Simulation summary

| crystal | symmetry | system | method | remark | result |
|---|---|---|---|---|---|
| vacuum-separated HfO₂ (001) slab containing 6 cation planes and constructed from the tetragonal structure (space group P42/nmc) | - | indexed to lattice parameters 3.6, 3.6 and 5.2 Å, peroxo groups on both faces, from 1 added O per 25 Å² cell on each | r2SCAN on r2SCAN+rVV10 geometries | not checked against measurements; it may have no barrier to the lower form; only metastable | specific surface energy (mean of both faces, relative to the crystal and free O2 at 0 K) 1.54 J/m2; energy with respect to the bulk monoclinic (P21/c) phase and isolated O₂ at 0 K 555.9 meV per cation; adsorption energy per O atom as peroxide, relative to the bare film and O₂ (negative if favorable) 0.093 eV; absolute vacuum-level difference between the two surfaces 0.11 eV |
| a free-standing (100) film of 6 cation layers cut from antipolar orthorhombic (Pbca) ZrO2 | - | indexed on a 10.1 × 5.3 × 5.1 Å cell, at +3% biaxial strain, bare | HSE06 on r2SCAN+rVV10 geometries | not checked against measurements; it may have no barrier to the lower form; only metastable | specific surface energy (mean of both faces, relative to the equally strained crystal) 1.55 J/m2; E_rel (ref. bulk m-phase, P21/c, at zero strain) 599.6 meV per cation; absolute vacuum-level difference between the two surfaces 0.00 eV |
| slab model of the orthorhombic Pca21 Hf₀.₅Zr₀.₅O₂ (001) surface (free-standing, 3 cation layers) | - | P along c, Hf and Zr ordered on alternate planes, F⁻ adsorption on the positive side and F-for-O substitution on the negative side, 1 of each per 26 Å² | one-shot HSE06 on r2SCAN+rVV10 orbitals and geometries | not checked against measurements | specific surface energy (mean of both faces, relative to the crystal and free HF and H2O at 0 K) 0.99 J/m2; formation energy relative to bulk monoclinic P21/c and gas-phase HF and H₂O at 0 K 609.0 meV per cation; relative energy of the parent bulk polymorph, referenced to bulk monoclinic P21/c 66.7 meV per cation; per-pair energy of placing charges on the bare film's surfaces by reaction with HF and elimination of H₂O (negative means energetically favourable) -3.873 eV; IP − IP_bare (each from the bulk valence band edge and averaged over both faces) -0.01 eV |
| free-standing brookite TiO₂ nanosheet with (001) faces and 6 cation layers | - | indexing cell: 9.2 × 5.4 × 5.1 Å, surface substitution: O → 2 F, count on each face: 1 per 50 Å² cell | PBEsol on r2SCAN+rVV10 geometries | not checked against measurements | specific surface energy (mean of both faces, relative to the crystal and free HF and H2O at 0 K) 0.47 J/m2; substitution energy per O replaced with 2 F, relative to the clean slab, with HF as reactant and H₂O as by-product (negative if exothermic) -1.762 eV; absolute vacuum-level difference between the two surfaces 0.00 eV |
| PtSi (platinum silicide) | Pnma | (010)-oriented surface, axes: 5.7 × 3.6 × 6.0 Å | r2SCAN+rVV10//rev-vdW-DF2 | not checked against measurements | specific surface energy 1.84 J/m2 |